Simulation summary

When an Y–Y defect pair (Y_Hf–Y_Zr) in ZrHfO4 in Pc, monoclinic (polar orthorhombic phase, Hf and Zr in alternate (001) planes, charge -1, spin 1/2, about C1 symmetry, nucleus: Zr with 7 O at 1.98 to 2.26 Å, 3.09 Å from the atom with the most spin) is calculated with r2SCAN on HSE06 geometries (remark: this charge is never the stable one; the isotropic part is numerically unsure by about 3 MHz; the isotropic part lacks core polarization; in a test radical the isotropic part was over 25% off the all-electron value), the isotropic ⁹¹Zr HFCC is 2.40 MHz.
When Se on O's site in monoclinic ZrO2 in P21/c (charge +3, spin 1/2, on the O site with 3 Zr at a mean 2.09 Å, about C1 symmetry, nucleus: Zr with 6 O at 2.03 to 2.33 Å and 1 Se at 2.98 Å, 2.98 Å from the atom with the most spin) is calculated with hybrid DFT (HSE06) (remark: this charge is never the stable one; the isotropic part is numerically unsure by about 3 MHz; the isotropic part lacks core polarization), the isotropic ⁹¹Zr HFCC is -7.79 MHz.